At the PBEsol level, tetragonal (P42/nmc) ZrO2 with Y on 6.25% of the cation sites and F on 3.12% of the anion sites (stress-free, one quasi-random Zr30Y2O62F2 cell) (remark: the same calculation in r2SCAN+rVV10 missed its lab check) shows an orientationally averaged static dielectric constant, clamped cell of 51.6, a smallest principal static relative permittivity, strain-clamped of 20.4, an intermediate principal value of the clamped static dielectric tensor of 65.5 and a highest principal static relative permittivity at constant strain of 68.8.
At the LDA level, o-Hf0.5Zr0.5O2 (Pca2₁, polar) ((001)-oriented film at 0% biaxial strain, single Hf16Zr16O64 special quasirandom structure) (remark: not checked against measurements) shows an orientationally averaged static dielectric constant, clamped cell of 22.7, a static dielectric constant perpendicular to the film plane at constant strain of 23.0, a mean electronic dielectric constant of 5.33, a low-frequency dielectric constant along [100], the long axis, at constant strain of 20.1, an ε_22(0), electronic plus ionic, at fixed strain of 25.1 and a low-frequency dielectric constant along [001], the polar axis, at constant strain of 23.0.